formula	symmetry	case	method	remark	result	experiment
(010) InSc<sub>3</sub>N<sub>4</sub> surface	C2/m	6.5 Å film	PBE	-	E<sub>surf</sub> 2.12 J/m2	-
BAl<sub>3</sub>P<sub>2</sub>As<sub>2</sub>	P3m1	neutral O interstitial defect, 32-atom cell, from the pure elements	SevenNet-l3i5 (machine-learned potential)	doubtful	E<sub>f</sub> -2.58 eV	-
InYN<sub>2</sub>	R-3m	neutral N vacancy, 28-atom cell	r2SCAN	-	total spin magnetic moment of the cell 1.005 Bohr magnetons; maximum local spin moment 0.078 Bohr magnetons	-
Al<sub>4</sub>Ni<sub>3</sub>	C2/m	Pd substitutional on Ni (next to 10 Al and 2 Ni), 8.33% Pd	PBEsol	-	N(E) within ~0.4 eV of E<sub>F</sub> 0.262 states/eV per atom	-
PdPtSi<sub>2</sub>	Pmn2<sub>1</sub>	Co substitutional on Pd, 12.5% Co	r2SCAN	-	N(E) within ~0.4 eV of E<sub>F</sub> 0.249 states/eV per atom	-
Al<sub>2</sub>InP<sub>3</sub>	P3m1	Si substitutional on Al (site 2 of 2), 1 in 8	LAK	doubtful: the moment doesn't fit the electron count, so bands are partly filled on this k-mesh	total spin magnetic moment of the cell 0.722 Bohr magnetons; maximum local spin moment 0.098 Bohr magnetons	-
YC6	P63/mmc	neutral Y vacancy, 42-atom cell	PBEsol	-	mean outward displacement of first-shell atoms from the defect site -0.061 angstrom; largest displacement of a host atom 0.130 angstrom	-
(11-20) CuCaP surface	P6<sub>3</sub>/mmc	8.0 Å film	r2SCAN	doubtful: it includes the strain energy of another functional's geometry	E<sub>surf</sub> 1.22 J/m2	-
(11-20) GeSiCSn surface	P3m1	7.4 Å film	PBEsol	-	E<sub>surf</sub> 0.92 J/m2	-
příbramite (CuSbSe<sub>2</sub>)	-	(010) surface plane, 6.1 Å film	PBE	-	valence band maximum below the vacuum level 4.96 eV	CuSbSe2 (Pnma): ionisation energy 4.88 eV (hydrazine solution-processed film)
WGeSi	-	thin film exposing the (100) face, about 8 Å thick, with C for the outermost Ge	PBEsol	-	mean nearest-neighbour distance 2.378 angstrom; thickness t measured between outermost atomic centres 6.569 angstrom; nearest-neighbour distance from a substitution site to the rest of the slab 2.051 angstrom	-
OsCuO<sub>3</sub>	R-3c	Ag substitutional on Cu, 1 in 8	PET-OMAD-S (machine-learned potential)	-	energy of substitution 1.02 eV	-